r²SCAN predicts that a neutral Pt vacancy (next to 6 Au and 6 Pt) in Pt5Au4 (space group I4/mmm) (27-atom cell) has a near-Fermi-level density of states (DOS, window half-width ≈ 0.4 eV) of 0.927 states/eV per atom. PBEsol predicts that Pd<sub>3</sub>Al (space group P4/mbm, tetragonal) has a near-Fermi-level density of states (DOS, window half-width ≈ 0.4 eV) of 0.630 states/eV per atom. r²SCAN gives a neutral He<sub>i</sub> center in Sc<sub>5</sub>Cu<sub>2</sub> (space group C2/c, monoclinic) (supercell size: 28 atoms) a near-Fermi-level density of states (DOS, window half-width ≈ 0.4 eV) of 0.847 states/eV per atom. r²SCAN gives Bi substituting for Pt in A15 Mo3Pt (space group Pm-3n) (1 in 8) a near-Fermi-level density of states (DOS, window half-width ≈ 0.4 eV) of 0.916 states/eV per atom. HSE12s gives a neutral H<sub>i</sub> center in BaCuGa<sub>3</sub> (space group I4mm, tetragonal) (supercell size: 25 atoms) a near-Fermi-level density of states (DOS, window half-width ≈ 0.4 eV) of 0.358 states/eV per atom. r²SCAN predicts that a neutral Sc<sub>Zn</sub> center in ScPt<sub>2</sub>Zn<sub>3</sub> (space group P6/mmm, hexagonal) (supercell size: 36 atoms) has a near-Fermi-level density of states (DOS, window half-width ≈ 0.4 eV) of 0.455 states/eV per atom. OFR2 gives a Pd<sub>Nb</sub> center in CrB-type NbB (1 in every 14 substituted) a near-Fermi-level density of states (DOS, window half-width ≈ 0.4 eV) of 0.313 states/eV per atom. HSE06 predicts that IrCoCu2Al6 (space group P3m1, no. 156) has a near-Fermi-level density of states (DOS, window half-width ≈ 0.4 eV) of 0.207 states/eV per atom. HSE06 gives a neutral C<sub>i</sub> center in PtPd<sub>2</sub>Te<sub>6</sub> (space group P-3m1, trigonal) (supercell size: 36 atoms) a near-Fermi-level density of states (DOS, window half-width ≈ 0.4 eV) of 0.342 states/eV per atom. HISS gives a Zn<sub>Ni</sub> center in Sc<sub>3</sub>Ru<sub>2</sub>Ni (space group P4/mmm, tetragonal) (1 in every 4 substituted) a near-Fermi-level density of states (DOS, window half-width ≈ 0.4 eV) of 0.359 states/eV per atom. PBEsol gives ZrMn<sub>6</sub>AlIn<sub>3</sub>Sn<sub>2</sub> (space group P-6m2, hexagonal) a near-Fermi-level density of states (DOS, window half-width ≈ 0.4 eV) of 0.937 states/eV per atom, a spin polarization P close to the Fermi level of 0.40 %, a maximum local spin moment of 2.212 μ_B and an enthalpy of mixing ΔH<sub>mix</sub> from the P-6m2 end members ZrMn<sub>6</sub>AlSn<sub>5</sub> and ZrMn<sub>6</sub>AlIn<sub>5</sub> of 27.26 meV per atom. HSE06 predicts that a neutral V<sub>Rh</sub> center in La<sub>3</sub>Rh<sub>2</sub>Pt<sub>7</sub> (space group C2/m, monoclinic) (supercell size: 36 atoms) has a near-Fermi-level density of states (DOS, window half-width ≈ 0.4 eV) of 0.538 states/eV per atom.